DFT results

In-Zn-O in the amorphous phase (In:Zn at. ratio 1:1), H atom (neighbours Zn at 1.76 Å (which has 4 O), Zn at 1.83 Å (4 O); nearest O at 2.39 and 2.43 Å) with the most spin in its sphere at interstitial H (charge 0; as H on metal; nearest metals Zn at 1.8 Å, Zn at 1.8 Å, In at 2.9 Å, In at 3.0 Å and Zn at 3.2 Å) / HSE06 on r2SCAN geometries (remark: a learned potential made the glass; the structure isn't a minimum in HSE06; this form is never the stable one in HSE06) / isotropic ¹H hyperfine coupling: 863 MHz / principal ¹H hyperfine value (smallest in size): 860 MHz / principal ¹H hyperfine value (middle in size): 865 MHz / principal ¹H hyperfine value (largest in size): 865 MHz
gas-phase reaction WO₂Cl₂ + HI → WO₂ClI + HCl / CCSD(T)//ωB97X-D3(BJ) (remark: the same calculation in ωB97M-V missed its lab check on transition metals' reaction enthalpies) / reaction enthalpy at 298 K: -0.8 kJ/mol
amorphous SiO2 with 4.1 OH per nm², reaction O-[C3H9Si]* + Hf(OiPr)4 → O-Hf(OiPr)3* + [C3H9Si]OiPr (Hf(OiPr)4 = tetraisopropoxohafnium) at a full inhibitor layer of (dimethylamino)trimethylsilane (bound by SiMe3(NMe2) + H* → SiC3H9* + C2H7N; 2.8 per nm²), less one molecule per cell,, 1.45 nm² cell, gas at 10 Pa / transition-state theory on HSE06-D3(BJ)//r2SCAN+rVV10 (remark: not checked against measurements; crowded by its periodic images; from a constrained structure, not a true saddle; one patch of a glass that a learned potential made; the slab has a lower form; the top may be a constrained point on the way into the layer; with estimated vibrations) / log10 of the net rate per site in s⁻¹, ignoring competing reactions (150 °C): -2.9 / log10 of the net rate per site in s⁻¹, ignoring competing reactions (250 °C): -3.3 / log10 of the net rate per site in s⁻¹, ignoring competing reactions (350 °C): -3.6
Mo (110), bare, MoOCl4 adsorbed on a full inhibitor layer of acetylacetone (enol) (bound by Hacac → C5H7O2* + ½ H2; 3.3 per nm²), less one molecule per cell,, 1.54 nm² supercell / r2SCAN+rVV10 (remark: not checked against measurements) / molecular adsorption energy (negative if bound): -4.38 eV
C (space group Fd-3m), Al on C's site, charge -1, no free-carrier scattering, 1e20 defects/cm³ / PBEsol (partly with r2SCAN force constants) + T-matrix and Boltzmann transport (remark: the same calculation in r2SCAN missed its lab check on dopants that give free carriers) / mean phonon-defect scattering rate from the mass change alone (4 THz): 0.076 ns⁻¹ / mean phonon-defect scattering rate from the mass change alone (6 THz): 0.44 ns⁻¹ / mean phonon-defect scattering rate from the mass change alone (8 THz): 1.8 ns⁻¹ / mean phonon-defect scattering rate from the mass change alone (12 THz): 21 ns⁻¹ / mean phonon-defect scattering rate from the mass change alone (16 THz): 90 ns⁻¹ / mean phonon-defect scattering rate from the mass change alone (24 THz): 53 ns⁻¹
a-Al₂O₃ slab with 7.2 surface OH per nm², reaction O-H* + AlMe2(OiPr) → O-AlMe2* + iPrOH (AlMe2(OiPr) = isopropoxodimethylaluminium) at a full inhibitor layer of acetic acid (bound by AcOH + OH* → C2H3O2* + H2O; 5.4 per nm²), less one molecule per cell,, 1.11 nm² supercell / HSE06-D3(BJ)//r2SCAN+rVV10 (remark: not checked against measurements; one patch of a glass that a learned potential made; the reference layer relaxed to a lower form; the slab has a lower form) / transition-state energy (relative to the separated reactants): 0.08 eV / activation barrier (from the adsorbed state): 1.69 eV / shift of the transition-state energy by the inhibitor (inhibited less uninhibited surface, each at its best site): 2.49 eV / reaction energy (from the separated reactants to the adsorbed products): -0.75 eV / reaction energy (from the separated reactants to the separated products): -0.72 eV
bare tetragonal W2N(001), of the β-Mo2N type, reaction H2 → H* + H* (on the surface's metal atoms), 1.46 nm² cell, gas at 10 Pa / transition-state theory on rev-vdW-DF2//r2SCAN+rVV10 (remark: r2SCAN+rVV10 missed its lab check on barriers; assumes that the H is carried off; its electronic state is in doubt; the adsorbed molecule has a nearly broken bond; the slab has a lower form) / log10 of the net rate per site in s⁻¹, ignoring competing reactions (150 °C): 5.3 / log10 of the net rate per site in s⁻¹, ignoring competing reactions (250 °C): 5.2 / log10 of the net rate per site in s⁻¹, ignoring competing reactions (350 °C): 5.2 / log10 of the net rate per site in s⁻¹, ignoring competing reactions (450 °C): 5.1
gas-phase reaction Ir(hfac)(CO)2 → Ir(hfac)(CO) + CO, hfac: hexafluoroacetylacetonate / optB88-vdW//PBE0-D3(BJ) (remark: not checked against measurements) / reaction enthalpy at 298 K: 289.1 kJ/mol
antiparallel bilayer of ZrS2 on H-MoTe2 sliding from AbA BaC to AbA CbA stacking, sites labeled bottom to top, uppercase for anions and lowercase for cations, strained to the same lattice parameter / rev-vdW-DF2 (remark: not checked against measurements; rough, as the gap is nearly or fully closed) / change in the electrostatic potential step (vacuum above minus below): -37.2 mV / switchable 2D polarization (half the magnitude of the change in the vertical dipole per area): 0.165 pC/m
Si₀.₅Ge₀.₅(100)-(2×1) with H-capped dimers (one H per dimer atom) and adsorbed TiCl₄, 0.82 intact molecules per nm² / ωB97M-V//r2SCAN+rVV10 (remark: not checked against measurements; one random arrangement of the alloy) / adsorption energy (negative if bound): -0.50 eV
rutile GeO2 (space group P4_2/mnm), cerium substitutional on germanium / DD-RSH-CAM (remark: less sure for a partly filled d or f shell; the host's gap may be too wide; not checked against measurements) / transition level above valence band (+1/0): 1.00 eV / transition level below conduction band (+1/0): 4.23 eV
gaseous BCl3(NH3), name: amminetrichloroboron / ωB97X-D3(BJ) / Hirshfeld charge on the B atom: 0.08 e / Hirshfeld charge on each Cl atom: -0.17 e / Hirshfeld charge on the ammine ligand: 0.43 e
ligand-exchange intermediate for ZrCl₄(g) + BH₃(g) → ZrHCl₃(g) + BH₂Cl(g), in the singlet state, with the new bonds and those yet to be cleaved / r2SCAN-D4//ωB97X-D3(BJ) (remark: not checked against measurements) / enthalpy at 298 K relative to the separated reactants: -80.0 kJ/mol
gaseous PtCp(OH), name: (cyclopentadienyl)(hydroxo)platinum / ωB97M-V//ωB97X-D3(BJ) / C 2p share of the extra electron's orbital in the rearranged anion: 45 % / Pt 5d share of the extra electron's orbital in the rearranged anion: 43 % / O 2p share of the extra electron's orbital in the rearranged anion: 10 % / root-mean-square radius of the extra electron's orbital in the rearranged anion: 2.1 Å
single H trapped at an O vacancy in amorphous Ga–Zn–O with an Ga:Zn cation ratio of 5:1, +1 charge state, H–Ga and H–Zn bond lengths 1.60 and 1.84 Å, shortest H···O distance 2.58 Å / r2SCAN (remark: a learned potential made the glass; this method's wavenumbers just missed their lab check) / highest harmonic wavenumber of H: 1827 cm-1 / Bader charge of H: -0.46 e
L12 TiRh₃ / PBEsol (remark: not checked against measurements) / product ρλ of resistivity and mean free path (constant mean free path): 6.87 ×10⁻¹⁶ Ω m²